DFT results

Within HSE, a Sc_Ga-N_i pair in hexagonal GaN (charge +2, spin 1/2, about Cs symmetry, nucleus: Ga with 3 N at 1.87 Å, 2.56 Å from the atom with the most spin) is found to have a ⁶⁹Ga quadrupole coupling constant of 108 MHz, an electric field gradient asymmetry parameter of 0.05, a ∫(ρ↑ − ρ↓) dV over the atom's Voronoi cell of -0.001 electrons and a p-orbital spin population in the atom's PAW sphere of -0.001 electrons.
A Be_Ga-F_O pair in β-Ga2O3 (C2/m) (charge +1, spin 1/2, on the Ga site with 4 O at a mean 1.84 Å and the O site with 3 Ga at a mean 1.91 Å, about C1 symmetry, nucleus: Ga with 6 O at 1.91 to 2.13 Å, 2.13 Å from the atom with the most spin) was studied in DD-PBE0 on HSE06 geometries, where its ⁶⁹Ga quadrupole coupling constant equals 17.5 MHz and its ∫(ρ↑ − ρ↓) dV over the atom's Voronoi cell equals -0.006 electrons.